According to HSEsol+SOC, AuCu2SiS4 [I-42m] has a calculated electronic band gap of 0.0 eV.

According to DFT (LDA), MnSe2 [P63/mmc] (remark: not the ground state) has a calculated electronic band gap of 0.0 eV.